DFT results

| formula | symmetry | theory | result |
|---|---|---|---|
| Li3TlCl2 | P-3m1 | r2SCAN+rVV10 | ΔE_f -1.40 eV atom⁻¹ |
| Mg5Co2Ge | I4/mcm | a learned potential, which relaxed it where DFT didn't | volume after relaxation with a machine-learning potential only 18.02 A^3/atom; MLFF formation energy at the MLFF-optimized geometry 0.017 eV atom⁻¹; ML-potential energy above competing phases at the potential's own optimised structure 145 meV per atom |
| Ag4TeS7 | Pm, #6 | r2SCAN, for the best-conducting or the mean polarisation | lowest plasmon energy for the electric field along the most conductive direction or averaged over directions 2.05 eV |
| Ac2BiPo | R-3m | GGA-PBEsol | logarithmic average phonon frequency ω_log 7.9 meV; λ⟨ω²⟩ 23 meV² |
| lithium thallium selenide LiTlSe | P4/nmm, #129 | LDA, of the electrons alone | refractive index n 3.144; double refraction 0.315 |
| sodium dysprosium titanium oxide NaDyTi2O6 | P21/m, #11 | r²SCAN | crystallographic density D_x 5.72 g/cc; signed distance to the hull of all other phases (positive above) 9 meV per atom |
| calcium gallium nitride Ca2GaN | Cmcm, #63 | r2SCAN+rVV10, for the best-conducting or the mean polarisation | photon energy for an interband contribution of 1 to the imaginary permittivity (light polarized along the best-conducting direction or polarization-averaged) 0.36 eV |
| intermetallic MgZn | Pm-3m, #221 | r²SCAN | magnetic moment per atom 0.00 Bohr magnetons per atom |